First-principles data

With DFT (r2SCAN), we obtain for Ag2 Hf1 Ir1 O5 (P4_2/mcm) a net spin moment of 0.00 Bohr magnetons per atom.
Calculations on F2 Nb1 O4 V1 (P2_1/c) with r²SCAN+rVV10 yield a net spin moment of 0.00 Bohr magnetons per atom.
With DFT (r2SCAN), we obtain for Co1 Mo1 N3 Sr1 (P2_1/c) (remark: the magnetic order is undecided) a net spin moment of 0.00 Bohr magnetons per atom.
With r²SCAN+rVV10, we obtain for As2 Cu1 O2 Y3 (P-6m2) a net spin moment of 0.00 Bohr magnetons per atom.
Calculations on SnNb2O7 (Pnna) with r²SCAN+rVV10 yield a net spin moment of 0.00 Bohr magnetons per atom.
Calculations on YbYI5 (C2/m) with r²SCAN+rVV10 yield a net spin moment of 0.00 Bohr magnetons per atom.
Calculations on Au2 Pd1 (Immm) with MS2 yield a net spin moment of 0.00 Bohr magnetons per atom.
Calculations on Cd1 Ge1 Na2 S4 (Pc) with r²SCAN+rVV10 yield a net spin moment of 0.00 Bohr magnetons per atom.
Calculations on Ca1 Fe8 O16 Zn3 (C2) with hybrid DFT (HSE06) (remark: the magnetic order is undecided) yield a net spin moment of 1.07 Bohr magnetons per atom.
With r²SCAN+rVV10, we obtain for As2 Ni1 Ti1 (P-3m1) a net spin moment of 0.00 Bohr magnetons per atom.
Calculations on Na1 Nb3 O18 Sr1 Te3 (P-3m1) with DFT (PBEsol) yield a net spin moment of 0.00 Bohr magnetons per atom.
Calculations on Sr2Y2O5 (Cmcm) with DFT (r2SCAN) yield a net spin moment of 0.00 Bohr magnetons per atom.
Calculations on NiAl3O5 (P2/m) with r²SCAN+U yield a net spin moment of 0.00 Bohr magnetons per atom.
Calculations on Ge1 O4 Ti1 (Cmcm) with DFT (r2SCAN) yield a net spin moment of 0.00 Bohr magnetons per atom.
Calculations on Cl1 Cu1 P1 (Cmcm) with r²SCAN+rVV10 yield a net spin moment of 0.00 Bohr magnetons per atom.
Calculations on Mo1 O7 V2 (P2_1) with HSE06+D3 yield a net spin moment of 0.10 Bohr magnetons per atom.
With r²SCAN+U, we obtain for In1 Ni1 O3 (Ibca) a net spin moment of 0.20 Bohr magnetons per atom.
With DFT (r2SCAN), we obtain for Co6B (Cmcm) a net spin moment of 1.47 Bohr magnetons per atom.
Calculations on CuGa2RhS5 (P21/m) with DFT (r2SCAN) yield a net spin moment of 0.00 Bohr magnetons per atom.
With DFT (r2SCAN), we obtain for CrFe2P3 (P21/c) a net spin moment of 0.00 Bohr magnetons per atom.
Calculations on Fe7 Ge1 (Fm-3m) with r²SCAN+rVV10 yield a net spin moment of 2.35 Bohr magnetons per atom.
Calculations on NaMoSi2O6 (P-1) with DFT (r2SCAN) yield a net spin moment of 0.00 Bohr magnetons per atom.
With r²SCAN+rVV10, we obtain for Cr1 Nb1 O7 Y1 (P2/c) a net spin moment of 0.00 Bohr magnetons per atom.
With r²SCAN+rVV10, we obtain for Pb2 S1 Se2 Sn1 Sr1 Te1 (Pmmm) a net spin moment of 0.00 Bohr magnetons per atom.
With DFT (r2SCAN), we obtain for PdB (P63/mmc) a net spin moment of 0.00 Bohr magnetons per atom.
With DFT (r2SCAN), we obtain for Cr2 Mn1 Te6 V1 (R-3) a net spin moment of 1.21 Bohr magnetons per atom.
Calculations on Cs2BiCu3F11 (Pm) with r²SCAN+U (remark: the magnetic order is undecided) yield a net spin moment of 0.00 Bohr magnetons per atom.
Calculations on Co1 Mo1 Ni2 O6 (Pc) with r²SCAN+U yield a net spin moment of 0.00 Bohr magnetons per atom.
With r²SCAN+U, we obtain for Mn2 Mo1 O6 Ta1 (R3) a net spin moment of 0.70 Bohr magnetons per atom.
Calculations on Fe1 Ge1 Sc1 Se5 (Cmc2_1) with r²SCAN+rVV10 yield a net spin moment of 0.00 Bohr magnetons per atom.
With DFT (r2SCAN), we obtain for Ba3 Cr1 S5 (P6_3/mcm) a net spin moment of 0.00 Bohr magnetons per atom.
Calculations on Os1 Te3 Tm4 (I4/mmm) with r²SCAN+rVV10 (remark: 4f moments left out) yield a net spin moment of 0.00 Bohr magnetons per atom.